Calculated properties

compound  space group  case  theory  remark  result
3C-SiC  F-43m  Nb on C's site, charge +3, Nb relaxed off the site, like an interstitial beside a vacancy, no free-carrier scattering, 1e20 defects/cm³  PBEsol (partly with r2SCAN force constants) + T-matrix and Boltzmann transport  the same calculation in r2SCAN missed its lab check on dopants that give free carriers; the defect's scattering is probably a little low; may not be converged in the phonon mesh  lattice thermal conductivity κ_L at 300 K for a boundary mean free path of 20 nm 23.0 W m⁻¹ K⁻¹; lattice thermal conductivity κ_L at 300 K for a boundary mean free path of 100 nm 40.4 W m⁻¹ K⁻¹; lattice thermal conductivity κ_L at 300 K for a boundary mean free path of 1000 nm 60.3 W m⁻¹ K⁻¹
monoclinic gallia  -  Sc dopant on a Ga site, Ga(oct) site, charge state 0, [defect] = 1 × 10²⁰ cm⁻³, directional average  PBEsol (partly with r2SCAN force constants) + T-matrix and Boltzmann transport  the same calculation in r2SCAN missed its lab check  κ_lat at 300 K with the defects modeled as pure mass disorder 16.8 W m⁻¹ K⁻¹; phonon thermal conductivity at 300 K with defect-induced force-constant changes but no mass difference 16.4 W m⁻¹ K⁻¹